Calculations on the point defect v_N⁰ in hexagonal Ti₄SiN₂ in P6₃/mmc, No. 194 (N-rich regime) with DFT-r2SCAN yield a formation energy of 4.25 eV.
Calculations on monoclinic YCsGeS₄ in P2₁, No. 4 with DFT-HSE06 yield a computed band gap of 3.58 eV.
Calculations on triclinic Cu₁₅AgSi₈Se₁₆S₈ in P1, No. 1 with r2SCANh yield a magnetic moment of 0.00 μB per atom.
Calculations on the (201) surface plane of tetragonal Cd₂Pt₃ in P4/m, No. 83 with DFT-r2SCAN yield a work function of 4.68 eV.